DFT results

According to r2SCAN meta-GGA, 3R-ZrCl₂ (No. 160) (temperature: 600, carriers: holes, doping: 20) has an AMSET hole mobility along the second-best axis at 600 K of 156 cm²/Vs, a Fröhlich scattering rate for holes in the pristine material at 600 K of 19.2 per ps, a mobility with 10²⁰ holes per cm³ at 600 K by AMSET of 36 cm²/(V s), a conductivity with 10²⁰ holes per cm³ at 600 K by AMSET of 582 S/cm, a ZT_max (p-type, T = 600 K, κ_ph assumed) of 1.94 and a deformation potential E_def of the valence band of 0.7 eV.